{"compound": "Zn2Mn2Nb2O9", "space_group": "P-3c1", "method": "r²SCAN+U", "electron density-of-states effective mass [m₀]": 0.68, "conduction band effective density of states Nc at 300 K [per cm³]": 1.4e+19, "gap to the next-higher conduction band in the same spin channel [eV]": 0.15, "hole eff. mass [m₀]": 3.9, "valence-band density-of-states effective mass [m₀]": 5.0, "NV (300 K) [per cm³]": 2.8e+20}